We ran r²SCAN+rVV10 on a gain peak (mostly the C-H stretch of CH2 bonded to C and N; the higher in wavenumber of 2 such) in the infrared difference spectrum (after less before, reacting groups only, field normal to the surface, 20 cm-1 line width) of the step O-H* + SiMe3(NC4H8) → O-SiMe2(NC4H8)* + CH4 on amorphous SiO2 with a surface OH density of 4.1 nm⁻² (slab model with a cell area of 1.5 nm²) (remark: not checked against measurements; one small patch, and a learned potential made the glass; the product may have lower forms) and found that its infrared intensity gained (per cell, as that of one line of the same height) is 8.6 km/mol.
We ran r²SCAN+rVV10 on a gain peak (mostly the antisymmetric C-H stretch of CH3 bonded to C; the lower in wavenumber of 2 such) in the infrared difference spectrum (after less before, reacting groups only, field normal to the surface, 20 cm-1 line width) of the step O-H* + Hf(NEtMe)4 → O-Hf(NEtMe)3* + HNEtMe on Ge(100)-(2×1), with one OH and one H on each dimer, and every OH on the same side of the row (1.3 nm² cell) (remark: not checked against measurements; the product may have lower forms) and found that its infrared intensity gained (per cell, as that of one line of the same height) is 11 km/mol.
When a gain peak (mostly the C-H stretch of CH3 bonded to C; the lower in wavenumber of 2 such) in the infrared difference spectrum (after less before, reacting groups only, field normal to the surface, 20 cm-1 line width) of the step AlMe2(OiPr) → AlMe(OiPr)* + Me* on adsorbate-free Ru(0001) (slab model with a cell area of 1.0 nm²) is calculated with r²SCAN+rVV10 (remark: not checked against measurements; the product may have lower forms), the infrared intensity gained (per cell, as that of one line of the same height) is 22 km/mol.
We ran r²SCAN+rVV10 on a gain peak (mostly the rock of CH3 bonded to O) in the infrared difference spectrum (after less before, reacting groups only, field normal to the surface, 20 cm-1 line width) of the step Si-H* + Si(nPr)(OMe)3 → Si-Si(nPr)(OMe)2* + MeOH on 2×1-reconstructed (100) face of silicon with one hydrogen atom chemisorbed on every dimer atom (slab model with a cell area of 1.2 nm²) (remark: not checked against measurements; the product may have lower forms) and found that its infrared intensity gained (per cell, as that of one line of the same height) is 1.5 km/mol.
When a gain peak (mostly the scissor of NH2 bonded to Si) in the infrared difference spectrum (after less before, reacting groups only, field normal to the surface, 20 cm-1 line width) of the step N-H* + HfI4 → N-HfI3* + HI on β-Si3N4(0001) with surface densities of 6.0 nm⁻² for NH2 and 6.0 nm⁻² for NH (slab model with a cell area of 1.5 nm²) is calculated with r²SCAN+rVV10 (remark: not checked against measurements; the product may have lower forms), the infrared intensity gained (per cell, as that of one line of the same height) is 28 km/mol.
When a gain peak (mostly the Si-H stretch of SiH bonded to four Mo) in the infrared difference spectrum (after less before, reacting groups only, field normal to the surface, 20 cm-1 line width) of the step SiH3* → SiH2* + H* (earlier: SiH4 dissociates at its bond to H) on bare Mo(110) (1.1 nm² cell) is calculated with r²SCAN+rVV10 (remark: not checked against measurements; the product may have lower forms), the infrared intensity gained (per cell, as that of one line of the same height) is 29 km/mol.
We ran r²SCAN+rVV10 on a gain peak (mostly the symmetric C-H stretch of CH3 bonded to Si; the higher in wavenumber of 2 such) in the infrared difference spectrum (after less before, reacting groups only, field normal to the surface, 20 cm-1 line width) of the step SiMe3Cl → SiMe3* + Cl* on bare (-111) surface of monoclinic HfO2 (slab model with a cell area of 1.3 nm²) (remark: not checked against measurements; the product may have lower forms) and found that its infrared intensity gained (per cell, as that of one line of the same height) is 1.8 km/mol.